Calculated properties

[r2SCAN+rVV10] NbAl3 (Pm-3m), (111) surface: workfunction = 4.54 eV; vs lab value: NbAl3 (I4/mmm): work function = 3.42 eV